Computed values

TaLaN3 [P2_1/c]; r2SCAN meta-GGA; formation energy per atom -1.4 eV per atom
Al3FeMn2 [C2/m]; r2SCAN meta-GGA; bulk modulus B 110 GPa
Sr2Rh3Ge [R-3m]; r2SCAN meta-GGA; density 8.11 g/cc; energy above the convex hull of competing phases 9 meV per atom; cohesive energy 4.49 eV per atom; electronic density of states at the Fermi level N(EF) 0.49 per eV per atom
MoIn2O6 [P4_2/mnm]; HSE06 hybrid DFT; formation energy per atom -1.7 eV per atom
Hf2Cr2C3 [C2/m], (001) surface; r2SCAN meta-GGA; surface energy 1.9 J m-2
Ca3ZnAl4O10 [Pca21], (010) surface; r2SCAN meta-GGA; ionisation energy 5.7 eV
ScRhGe [P-62m]; r2SCAN meta-GGA; V/N 16 Å^3/atom
Mn4CsCl9 [I4_1/a]; r2SCAN+U+rVV10; magnetic moment per atom 0.0 μ_B/atom
(110)-oriented Zn4Rh2Pr surface [P4_2/mnm]; RPBE; H adsorption energy (RPBE) -0.32 eV
CuNbTe2 [P21/m]; r2SCAN+rVV10; E_surf for the lowest-energy termination of the most easily formed face 0.39 J m-2; Φ (lowest-energy face, lowest-energy termination) 4.62 eV
cubic spinel In2CdO4; DD-RSH-CAM with spin-orbit coupling; calculated minimum direct energy gap less the fundamental gap with the dielectric-dependent range-separated hybrid DD-RSH-CAM 0.09 eV
Cu4Pd [P4_2/m]; r2SCAN meta-GGA; bulk modulus B 168 GPa
SnNbHf [Cmce]; r2SCAN meta-GGA; formation energy per atom -0.4 eV per atom
Pd5Cu2Al [Pbam]; r2SCAN meta-GGA; magnetic moment per atom 0.0 μ_B/atom
Ag6SnO4(SO4) [I41/amd]; r2SCAN meta-GGA; formation energy per atom -0.8 eV per atom
Ti3Ca24GeO32 [Pm-3m]; r2SCANh; calculated band-gap energy (incl. SOC) 4.94 eV; density 3.38 g/cc; energy above the convex hull of competing phases 28 meV per atom